{"formula": "FeNiS4", "sg": "P2_1/c", "xc": "PBE", "D_calc [g cm⁻³]": 4.78, "energy above the lowest-energy combination of other phases [meV per atom]": 44, "cohesive energy Ec [eV atom⁻¹]": 4.02, "N(EF) [per eV per atom]": 0.13}
{"formula": "MoCrO3", "sg": "R3c", "xc": "r2SCAN", "magnetic moment [Bohr magnetons per atom]": 0.0}
{"formula": "Cr2S", "sg": "Fm-3m", "xc": "r2SCAN", "E_form [eV atom⁻¹]": -0.2}
{"formula": "YbEuCa3O5", "sg": "P4/nmm", "xc": "r2SCAN", "D_calc [g cm⁻³]": 6.13, "energy above the lowest-energy combination of other phases [meV per atom]": 15, "cohesive energy Ec [eV atom⁻¹]": 5.62, "N(EF) [per eV per atom]": 0.31}
{"formula": "NbAuAl", "sg": "P4122", "xc": "r2SCAN", "magnetic moment [Bohr magnetons per atom]": 0.0}
{"formula": "RuPaAs2", "sg": "P4/nmm", "xc": "r2SCAN", "D_calc [g cm⁻³]": 10.49, "energy above the lowest-energy combination of other phases [meV per atom]": 30, "cohesive energy Ec [eV atom⁻¹]": 5.44, "N(EF) [per eV per atom]": 0.46}
{"formula": "NH4PCl4", "sg": "P2_1", "xc": "r2SCAN+D4", "E_form [eV atom⁻¹]": -0.7}
{"formula": "LiHfCo2H6", "sg": "Fm-3m", "xc": "r2SCAN", "E_form [eV atom⁻¹]": -0.3}
{"formula": "Na4MgC3N6", "sg": "Im-3m", "xc": "r2SCAN", "D_calc [g cm⁻³]": 2.40, "energy above the lowest-energy combination of other phases [meV per atom]": -29, "cohesive energy Ec [eV atom⁻¹]": 4.77}
{"formula": "Mn2K3RbF12", "sg": "P-4m2", "xc": "r2SCAN+U", "D_calc [g cm⁻³]": 3.24, "energy above the lowest-energy combination of other phases [meV per atom]": 6}
{"formula": "Mn3Li2B2O7", "sg": "Cc", "xc": "r2SCAN", "maximum on-site magnetic moment [μ_B]": 3.93, "saturation magnetisation μ_0M_s [T]": 0.00, "energy by which FM order is favored over the best competing order [meV per magnetic atom]": -173.4}
{"formula": "LaBr2F", "sg": "P6_3/mmc", "xc": "diffusion Monte Carlo on cohesion (with LDA's fixed nodes, against r2SCAN)", "diffusion Monte Carlo correction to the cohesive energy [eV atom⁻¹]": 0.25}
{"formula": "Y2LuAs3", "sg": "P-3m1", "xc": "r2SCAN", "mean atomic volume [Å³ per atom]": 24}
{"formula": "KAlTe2", "sg": "C2/c", "xc": "r2SCAN+rVV10", "D_calc [g cm⁻³]": 3.74, "cohesive energy Ec [eV atom⁻¹]": 3.34}
{"formula": "LiGaO2", "sg": "Pna21", "xc": "evGW0", "theoretical band gap Eg [eV]": 6.5, "experiment": "band gap 5.6 eV (orthorhombic)"}
{"formula": "TcTiS2Br2", "sg": "Imm2", "xc": "an optimally tuned hybrid (PBE-based, with a spin-orbit correction)", "theoretical direct–fundamental bandgap difference (optimally tuned hybrid functional) [eV]": 0.05}